{"formula": "NdMg12", "sg": "I4/mmm", "xc": "DFT (r2SCAN)", "maximum phonon energy [meV]": 44}
{"formula": "V2SiO5", "sg": "Fddd", "xc": "r2SCAN+U", "vibrational Helmholtz energy A_vib at 50 K [meV/atom]": 84, "vibrational Helmholtz energy A_vib at 100 K [meV/atom]": 83, "vibrational Helmholtz energy A_vib at 200 K [meV/atom]": 77, "vibrational Helmholtz energy A_vib at 298 K [meV/atom]": 65, "vibrational Helmholtz energy A_vib at 600 K [meV/atom]": -6, "vibrational Helmholtz energy A_vib at 1000 K [meV/atom]": -152}
{"formula": "Cu2CdSnTe2S2", "sg": "Fmm2", "xc": "r2SCAN+rVV10", "mean on-site interatomic force constant (IFC) for Cu [N/m]": 58, "mean on-site interatomic force constant (IFC) for Cd [N/m]": 81, "mean on-site interatomic force constant (IFC) for Sn [N/m]": 169, "mean on-site interatomic force constant (IFC) for Te [N/m]": 128, "mean on-site interatomic force constant (IFC) for S [N/m]": 118}
{"formula": "KFe3(SeO4)2(OH)6", "sg": "R-3m", "xc": "r2SCAN+U and HSE06", "static dielectric constant ε_0": 8}
{"formula": "Y8C3OSe4", "sg": "R-3m", "xc": "DFT (r2SCAN)", "superconducting T_c for a Coulomb pseudopotential of 0.10 [K]": 0.21, "superconducting T_c for a Coulomb pseudopotential of 0.16 [K]": 0.00}
{"formula": "Ta2Te", "sg": "P4/nmm", "xc": "PBEsol + spin-orbit coupling", "electron-phonon interaction constant λ_el-ph": 0.63, "partial λ of the lowest three phonon branches relative to λ_tot [%]": 39, "superconducting critical temperature T_c [K]": 2.4, "anisotropic superconducting transition temperature [K]": 2.7, "McMillan superconducting critical temperature [K]": 2.7, "Allen-Dynes superconducting critical temperature [K]": 2.8}
{"formula": "CaLaCrSnO6", "sg": "Pc", "xc": "r2SCAN+U and HSE06", "elastic modulus c44 [GPa]": 98.3, "elastic modulus c55 [GPa]": 85.7, "elastic modulus c66 [GPa]": 92.3, "elastic modulus c15 [GPa]": -1.1, "elastic modulus c25 [GPa]": 0.5, "elastic modulus c35 [GPa]": 1.0}
{"formula": "Sr3GeO5", "sg": "P4/ncc", "case": "at 300 K", "xc": "DFT (r2SCAN)", "phonon thermal conductivity in the a direction inside one 100 nm grain [W/(m·K)]": 2.1, "single-grain lattice thermal conductivity κ_l (b axis, 100 nm grain) [W/(m·K)]": 2.1, "κ_L along c in a single 100 nm grain [W/(m·K)]": 1.8}
{"formula": "Nb3TeCl7", "sg": "P-3m1", "case": "holes", "xc": "HSE06 + spin-orbit coupling", "remark": "The holes are so heavy that they may hop rather than move in bands, which the calculation assumes", "S at carrier concentration 1e+18 cm⁻³ and T = 300 K [uV/K]": 678, "S at carrier concentration 1e+19 cm⁻³ and T = 300 K [uV/K]": 480, "S at carrier concentration 1e+20 cm⁻³ and T = 300 K [uV/K]": 282, "S at carrier concentration 1e+21 cm⁻³ and T = 300 K [uV/K]": 89}
{"formula": "CaMg3SiN4", "sg": "I41/a", "xc": "DFT (r2SCAN)", "electron Fröhlich coupling constant": 1.36, "polaron binding energy for electrons [meV]": 87, "electron-polaron mass m_pol [m0]": 0.46, "average LO phonon energy [meV]": 62}
{"formula": "KNaSO4", "sg": "P-3m1", "case": "electrons", "xc": "HSE06 + spin-orbit coupling", "maximum power factor divided by relaxation time at 300 K [×10¹⁰ W/(m K² s)]": 3.1, "maximum power factor divided by relaxation time at 600 K [×10¹⁰ W/(m K² s)]": 8.5, "maximum power factor divided by relaxation time at 900 K [×10¹⁰ W/(m K² s)]": 15}
{"formula": "LaMgCuP2", "sg": "P3m1", "xc": "DFT (r2SCAN)", "powder SHG coefficient [pm/V]": 23.5, "largest second-harmonic generation d coefficient for all-parallel polarisations [pm/V]": 29.2, "Miller coefficient [pm/V]": 0.017}
{"formula": "TlBSe3", "sg": "Cc", "xc": "DFT (r2SCAN)", "ΔE_f [eV atom⁻¹]": -0.3}
{"formula": "Pb2Te3", "sg": "C2/c", "case": "electrons", "xc": "r2SCAN + spin-orbit coupling", "remark": "The undoped crystal's own electrons and holes change the coefficient by 10 μV/K or more up to 10¹⁹ per cm³ at 600 K and up to 10²⁰ at 900 K, and the second set's often at heavier doping and lower temperature too. Those values, of which some even have their sign reversed, hang on the gap, and on giving electrons and holes the same relaxation time. r2SCAN usually makes a gap too narrow. HSE06 gives these bands a gap of 0.42 eV", "S at carrier concentration 1e+18 cm⁻³ and T = 600 K [uV/K]": -54, "S at carrier concentration 1e+19 cm⁻³ and T = 600 K [uV/K]": -245, "S at carrier concentration 1e+20 cm⁻³ and T = 600 K [uV/K]": -181, "S at carrier concentration 1e+21 cm⁻³ and T = 600 K [uV/K]": -64}
{"formula": "B2S2O9", "sg": "C2", "case": "at 600 K", "xc": "r2SCAN+rVV10", "cubic anharmonicity of the forces at classical thermal amplitudes as a percentage of the harmonic term": 18, "four-phonon share of heat-carrying phonon scattering in per cent": 21, "percentage of lattice thermal conductivity from wave-like tunnelling": 9}
{"formula": "Gd2Pd2O5", "sg": "P42/m", "case": "at 600 K", "xc": "DFT (r2SCAN)", "lattice contribution to the thermal conductivity parallel to a [W/(m·K)]": 2.9, "b-direction phonon thermal conductivity k_ph [W/(m·K)]": 2.9, "lattice thermal conductivity κ_l in the c direction [W/(m·K)]": 4.2}
{"formula": "Nb7Ru6B8", "sg": "P6/m", "xc": "DFT (r2SCAN)", "superconducting pairing gap [meV]": 0.38, "relative variation of the superconducting energy gap Δ [%]": 22, "London penetration length [nm]": 95, "SC coherence length (ξ) [nm]": 97, "Sommerfeld constant γ including the electron-phonon factor (1 + λ) [mJ/(K² mol of formula units)]": 32, "D(E_F) including both spins [per eV per atom]": 0.42}
{"formula": "YAlSe3", "sg": "Pm", "case": "at 600 K", "xc": "r2SCAN+rVV10", "phonon thermal conductivity in the a direction inside one 100 nm grain [W/(m·K)]": 0.38, "single-grain lattice thermal conductivity κ_l (b axis, 100 nm grain) [W/(m·K)]": 1.5, "κ_L along c in a single 100 nm grain [W/(m·K)]": 0.53}
{"formula": "brownmillerite-type Sr2In2O5", "xc": "r2SCAN + spin-orbit coupling", "intrinsic carrier concentration n_i at T = 900 K [cm⁻³]": 5.9e+15}
{"formula": "BaWTeO5F2", "sg": "P21/c", "case": "at 300 K", "xc": "DFT (r2SCAN)", "median phonon mean free path for heat conduction [nm]": 6.8, "median v_g of heat-carrying phonons [km/s]": 1.7, "median phonon scattering time for heat-carrying modes [ps]": 4.1}
{"formula": "Sr4RhNbO8", "sg": "Cmmm", "xc": "DFT (r2SCAN)", "wavenumber ν̃ of the most intense IR line [cm-1]": 650, "integrated intensity of the strongest infrared absorption band [km/mol]": 3013, "total infrared intensity [km/mol]": 14393, "maximum polar-mode LO frequency ω_LO [cm-1]": 781}
{"formula": "BiCuO2", "sg": "C2/m", "case": "hole carriers", "xc": "r2SCAN + spin-orbit coupling", "remark": "The undoped crystal's own electrons and holes change the coefficient by 10 μV/K or more up to 10¹⁹ per cm³ at 900 K, and the second set's often at heavier doping and lower temperature too. Those values, of which some even have their sign reversed, hang on the gap, and on giving electrons and holes the same relaxation time. r2SCAN usually makes a gap too narrow. HSE06 gives these bands a gap of 1.86 eV", "maximum power factor divided by relaxation time at 300 K [×10¹⁰ W/(m K² s)]": 17, "maximum power factor divided by relaxation time at 600 K [×10¹⁰ W/(m K² s)]": 25, "maximum power factor divided by relaxation time at 900 K [×10¹⁰ W/(m K² s)]": 30}
{"formula": "α-zirconium sulfate", "xc": "DFT (r2SCAN)", "√⟨u_a²⟩ of O at 298 K [angstrom]": 0.111, "rms displacement of O along the b axis at 298 K [angstrom]": 0.115, "rms thermal displacement of O atoms parallel to c at 298 K [angstrom]": 0.120}
{"formula": "IrAsSe", "sg": "Pca21", "case": "at 600 K", "xc": "DFT (r2SCAN)", "lattice contribution to the thermal conductivity parallel to a [W/(m·K)]": 11, "b-direction phonon thermal conductivity k_ph [W/(m·K)]": 10, "lattice thermal conductivity κ_l in the c direction [W/(m·K)]": 12}